DFT results

According to DFT (PBEsol), the (110) facet of Ca2Ti2SnO8 in C2/m, monoclinic (15.8 Å thick layer) has an ionization potential of 6.21 eV.

According to hybrid DFT (HSE06), the (100) facet of Sc4Ga2O in I4/mmm, tetragonal (4.2 Å thick layer) (remark: doubtful: this k-mesh is coarse for a metal) has an ionization potential of 3.05 eV.

At the hybrid DFT (HSE06) level, the (100) facet of Li2EuGeS4 in I-42m, tetragonal (16.2 Å thick layer) shows an ionization potential of 5.94 eV.

At the rVV10 level, a two-dimensional crystal of Ca2MnI6 in R-3, rhombohedral (2-layer slab) shows an ionization potential of 6.04 eV.

At the DFT (PBEsol) level, the (100) facet of LiCaBi in Pnma, orthorhombic (11.5 Å thick layer) shows an ionization potential of 3.39 eV.

At the HISS level, In-site Zn in a sheet of InGeS3 (on 1 of 8 sublattice sites) (remark: doubtful: the k-mesh, or the interpolation on it, may be too coarse) shows an ionization potential of 6.95 eV.

According to r²SCAN+D3(BJ), a two-dimensional crystal of ordered InTe0.5Se0.5 in Cm, monoclinic (2-layer slab) (remark: doubtful) has an ionization potential of 5.40 eV.

According to DFT (LDA), the (110) surface of Li2CaI4 in C2/m (4.3 Å film) has an ionization potential of 6.57 eV.